Compound; System; Method; Change in the cell's outward dipole (at the transition state, from the surface before the step) [e Å]; Hirshfeld charge of the reacting Si atom (at the transition state) [e]; Hirshfeld charge of the reacting H atom (at the transition state) [e]; Hirshfeld charge of the reacting Al atom (at the transition state) [e]; Hirshfeld charge of the reacting C atom (at the transition state) [e]; Change in the cell's outward dipole (after the step, with any gaseous product gone, from the surface before the step) [e Å]
Si(111), with one H on each top Si atom; reaction Si-H* + AlMe2(OiPr) → Si-AlMe(OiPr)* + CH4 (ligand exchange on a hydrogen-ended surface), 1.15 nm² cell; r2SCAN+rVV10; 0.22; 0.00; 0.00; 0.45; -0.19; 0.31